crystal & system & theory & remark & average bond length d of OH with 3 cation neighbors on the lower-vacuum-level side [angstrom] & average net Bader charge of OH with 3 cation neighbors at the lower-vacuum-level surface [e] & mean Bader charge of H2O bound to no cations (at the face with the lower vacuum level) [e] & mean d(cation–H2O) for H2O bonded to 1 cation on the face with lower E_vac [angstrom] & avg. Bader charge of 1-fold cation-coordinated H2O on the slab face with lower E_vac [e] \\
\hline
vacuum-separated Hf0.5Zr0.5O2 (112) slab containing 8 cation planes and constructed from the tetragonal structure (space group P42/nmc) & indexed on a 3.6 × 3.6 × 5.2 Å cell, Hf and Zr in alternate planes, with 5 H2O taken up on each face per 37 Å² cell & r²SCAN+rVV10 & not checked against measurements; it may have no barrier to the lower form; some molecules are loosely bound and turn easily; sensitive to the arrangement of H; only metastable & 2.32 & -0.70 & 0.00 & 2.43 & -0.02 \\